DFT results

Crystal; Symmetry; Method; Remark; Onset of direct absorption at 1 per μm [eV]; Calculated onset above band gap [eV]; Onset of direct absorption at 10 per μm [eV]; Direct absorption at 589 nm [per μm]; Efficiency of an ideal solar cell 0.5 μm thick by direct absorption [%]
C4H5O3F3; P-1; r2SCAN+rVV10 shifted to the HSE06 gap; -; 7.01; 0.21; 8.15; 0.00; 0.0
Na3GaF6; P21/c; r2SCAN shifted to the HSE06 gap; -; 8.80; 0.20; 9.13; 0.00; 0.0
Cs2ZnTiSe4; Fddd; r2SCAN+rVV10 shifted to the HSE06 gap; -; 3.16; 0.23; 3.47; 0.00; 3.4
Tl2InAlF6; R-3; r2SCAN shifted to the HSE06 gap; -; 4.04; 0.43; 4.14; 0.00; 0.0
Cs3K(TeO3)2; P-3m1; r2SCAN+rVV10 shifted to the HSE06 gap; -; 4.76; 0.12; 4.83; 0.00; 0.0
SrY2F8; C2; r2SCAN shifted to the HSE06 gap; -; 9.06; 0.13; 10.26; 0.00; 0.0
C24H28F10N2O6; P-1; r2SCAN+rVV10 shifted to the HSE06 gap; -; 4.96; 0.49; 5.10; 0.00; 0.0
K2AtBr; R-3m; r2SCAN+rVV10 shifted to the HSE06 gap; -; 4.11; 0.05; 5.58; 0.00; 0.0
Bi(HSeO3)(SeO3); Cmc21; r2SCAN shifted to the HSE06 gap+SOC; -; 4.76; 0.22; 4.99; 0.00; 0.0
Ca3Be2(HPO4)2(PO4)2·4H2O; P21/c; r2SCAN shifted to the HSE06 gap; -; 8.35; 1.11; 8.94; 0.00; 0.0
ordered Sr0.5Ca0.5IBr; C2/m; r2SCAN+rVV10 shifted to the HSE06 gap; -; 5.20; 0.29; 5.56; 0.00; 0.0
Ba3LaYS6; R-3c; r2SCAN+rVV10 shifted to the HSE06 gap; -; 3.15; 0.03; 3.33; 0.00; 3.0
C6H6Br3N; P21/m; r2SCAN+rVV10 shifted to the HSE06 gap; -; 4.88; 0.37; 5.00; 0.00; 0.0
La2GeO2S3; Pnma; r2SCAN shifted to the HSE06 gap; -; 3.79; 0.29; 4.33; 0.00; 0.3
Ca5Ti2N6; C2/c; r2SCAN shifted to the HSE06 gap; -; 3.02; 0.23; 3.45; 0.00; 3.9
CaCo2F6; P-31m; r2SCAN+U shifted to the HSE06 gap; -; 5.15; 0.08; 7.90; 0.00; 0.0
SrPb2O2Se; P21/m; r2SCAN shifted to the HSE06 gap; -; 2.82; 0.22; 2.99; 0.00; 6.2
C4H8BrNO2; P212121; r2SCAN+rVV10 shifted to the HSE06 gap; -; 5.94; 0.06; 7.24; 0.00; 0.0
Ba(SH)I; P63mc; r2SCAN+rVV10 shifted to the HSE06 gap; -; 5.03; 0.20; 5.41; 0.00; 0.0
RbNdSe2; R-3m; r2SCAN+rVV10 shifted to the HSE06 gap; 4f levels left out; 3.26; 0.61; 3.37; 0.00; 1.9
MnN4H8Cl2; C2/m; r2SCAN+rVV10 shifted to the HSE06 gap; -; 5.09; 0.14; 6.50; 0.00; 0.0
PbMgGe2Cl8; P-1; r2SCAN+rVV10 shifted to the HSE06 gap; -; 4.47; 0.19; 4.65; 0.00; 0.0
Rb2KSbF6; R3; r2SCAN shifted to the HSE06 gap; -; 5.92; 0.02; 5.95; 0.00; 0.0
C2H6PONSCl2; P-1; r2SCAN+rVV10 shifted to the HSE06 gap; -; 5.34; 0.19; 5.38; 0.00; 0.0